Calculated properties

| compound | space group | case | functional | cell volume per atom [A^3/atom] |
|---|---|---|---|---|
| hafnium diselenide | R-3m | no spin | r²SCAN+rVV10 | 26 |
| BaHf5Sn3 | P4/mmm | - | r2SCAN | 25 |